Comparing methods with experiment: density

Ca5As3 (P63/mcm). Experiment gives 3.42 g/cm³ (Mn5Si3 type, X-ray density, X-ray diffraction). Calculations give 3.39 g/cm³ with r²SCAN+rVV10 and 3.34 g/cm³ with r2SCAN meta-GGA.

TiCl4 (P21/c). Experiment gives 2.0279 g/cm³ (solid at the triple point). Calculations give 2.2 g/cm³ with r²SCAN+rVV10 and 1.96 g/cm³ with r²SCAN+U.

SrSn(PO4)2 (C2/c). Measurements give 4.146 g/cm³ (single crystal, 298 K, X-ray density, single-crystal X-ray diffraction). Calculations give 4.1 g/cm³ with r2SCAN meta-GGA and 4.06 g/cm³ with HSE06 hybrid DFT.

α-cristobalite SiO2 (P43212). Experiment gives 2.26 g/cm³ (cristobalite, X-ray density, phase in fly ash sintered at 1200 C, X-ray diffraction) and 2.3 g/cm³ (cristobalite, tetragonal). Calculations give 2.247 g/cm³ with DFT (PBEsol), 2.165 g/cm³ with DFT (PBE) and 2.359 g/cm³ with DFT-LDA.

OsGe2 (C2/m). In the lab it is 11.1 g/cm³ (monoclinic, pycnometric) and 11.9 g/cm³ (monoclinic, X-ray density). Calculations give 11.83 g/cm³ with r2SCAN meta-GGA, 12.2 g/cm³ with DFT-LDA and 11.93 g/cm³ with r²SCAN+rVV10.

Eu3In2P4 (Pnnm). Experiment gives 5.836 g/cm³ (orthorhombic, 90 K, calculated from X-ray cell). Calculations give 6.03 g/cm³ with r²SCAN+rVV10.

AuSn2 (Pbca). Experiment gives 10.07 g/cm³ (ε, orthorhombic) and 10.168 g/cm³ (296.9 K, specific gravity of alloy at this composition). Calculations give 9.95 g/cm³ with r²SCAN+rVV10, 10.02 g/cm³ with DFT (PBEsol), 9.426 g/cm³ with DFT (PBE) and 9.75 g/cm³ with r2SCAN meta-GGA.

RbYbO2 (R-3m). Measurements give 7.4 g/cm³. Calculations give 7.436 g/cm³ with HSE06 hybrid DFT and 7.35 g/cm³ with r2SCAN meta-GGA.

spinel CuNi2S4. Measurements give 4.76 g/cm³ (fletcherite). Calculations give 4.72 g/cm³ with r2SCAN meta-GGA, 4.65 g/cm³ with DFT (PBE) and 4.78 g/cm³ with r²SCAN+rVV10.

NbI4 (Cmc21). Measurements give 5.6 g/cm³ (orthorhombic, 298 K) and 5.64 g/cm³. Calculations give 5.49 g/cm³ with r²SCAN+rVV10 and 5.3 g/cm³ with r²SCAN+D4.

alpha-Fe2O(PO4). In the lab it is 4.18 g/cm³ (single crystal, direct density measurement) and 4.039 g/cm³ (α, single crystal). Calculations give 4.13 g/cm³ with r²SCAN+U.

MoO2-type TcO2. Experiment gives 6.9 g/cm³. Calculations give 6.67 g/cm³ with r2SCAN meta-GGA, 6.74 g/cm³ with r²SCAN+rVV10 and 6.907 g/cm³ with DFT (PBEsol).

MnTiO3 (R3c). Measurements give 4.68 g/cm³ (LiNbO3 structure (MnTiO3-II)). Calculations give 4.69 g/cm³ with r²SCAN+U+rVV10, 4.75 g/cm³ with r²SCAN+rVV10, 4.49 g/cm³ with PBE+U, 4.691 g/cm³ with r2SCAN meta-GGA, 4.7 g/cm³ with HSE06 hybrid DFT, 4.594 g/cm³ with DFT (PBE), 4.65 g/cm³ with r²SCAN+U and 4.819 g/cm³ with DFT (PBEsol).

defect chalcopyrite CdAl2Se4 (I-4). Measurements give 4.54 g/cm³ (tetragonal, chalcopyrite type, calculated from X-ray cell) and 4.5 g/cm³ (tetragonal, chalcopyrite type, experimental). Calculations give 4.54 g/cm³ with HSEsol, 4.48 g/cm³ with r²SCAN+rVV10, 4.39 g/cm³ with r2SCAN meta-GGA, 4.522 g/cm³ with DFT (PBEsol), 4.28 g/cm³ with DFT (PBE), 4.44 g/cm³ with rev-vdW-DF2 and 4.36 g/cm³ with HSE06 hybrid DFT.

NbSeF9 (R3). Measurements give 3.15 g/cm³ (single crystal, X-ray density, X-ray diffraction). Calculations give 3.52 g/cm³ with r²SCAN+rVV10.

Hf3Sb (I-4). Experiment gives 12.37 g/cm³ (Fe3P type, X-ray density, X-ray powder diffraction). Calculations give 12.28 g/cm³ with r2SCAN meta-GGA, 12.42 g/cm³ with r²SCAN+rVV10 and 12.6 g/cm³ with DFT (PBEsol).